Calculated properties

Crystal; Symmetry; System; Method; Remark; Result
m-hafnium dioxide; -; carbon–sulfur complex (C_O–S_O), charge -2, at a 4-fold site of O and a 3-fold site of O, C1 symmetry, local vibrational mode: the only one; r2SCAN; "its lab check passed, but had no case like this; may lie within the host's longitudinal optical band"; harmonic vibrational frequency shift on substituting ¹³C for the defect's ¹²C -27.0 cm⁻¹
4H-carborundum; -; boron–hydrogen complex (B_C–H_i), 4H polytype, charge 0, Cs symmetry, local vibrational mode: the 2nd highest of 2, a bend or wag of H across its bond to B; r2SCAN; -; "Δω_harm (H→D at the defect) -421.4 cm⁻¹; harmonic frequency ratio r = ω(H)/ω(D) for deuterium substitution of the defect's hydrogen 1.373"
diamond cubic elemental silicon; -; sulfur–nitrogen complex (S_Si–N_i), charge +1, Cs symmetry, local vibrational mode: the highest of 3; r2SCAN; -; change in harmonic vibrational frequency on ¹⁵N labelling of the ¹⁴N atom of the defect -28.7 cm⁻¹
α-quartz silicon dioxide; P3221; boron–sulfur complex (B_Si–S_O), charge +2, C1 symmetry, local vibrational mode: the 2nd highest of 2, mainly a stretch of O-B; r2SCAN; "its lab check passed, but had no case like this; may lie within the host's longitudinal optical band"; harmonic vibrational frequency shift on substituting ¹⁰B for the defect's ¹¹B 10.3 cm⁻¹
beta-Si3N4; P63/m; B on Si's site next to C on Si's site, charge 0, C1 symmetry, local vibrational mode: the 4th highest of 5, in a phonon gap; r2SCAN; "its lab check passed, but had no case like this; may lie within the host's longitudinal optical band"; "harmonic vibrational frequency shift on substituting ¹³C for the defect's ¹²C -0.8 cm⁻¹; harmonic vibrational frequency shift on substituting ¹⁰B for the defect's ¹¹B 4.9 cm⁻¹; ν_harm(¹⁵N) − ν_harm(¹⁴N) for substitution of one N at a distance of 1.42 Å from the defect C -4.2 cm⁻¹"
theta-aluminium oxide; -; hydrogen–hydrogen complex (H_i–H_i), charge 0, Cs symmetry, local vibrational mode: the highest of 5, mainly a stretch of H-H; r2SCAN; -; "harmonic isotopic wavenumber shift for H → D substitution at both H sites of the defect -1290.9 cm⁻¹; harmonic frequency ratio r = ω(H,H)/ω(D,D) for the doubly deuterated defect 1.413"